DFT results

La$_{2}$PSe in C2/c | AM05 | theoretical electronic band gap 0.0 eV
TiTa2W2Mo4 in C2/m | BEEF-vdW | theoretical electronic band gap 0.0 eV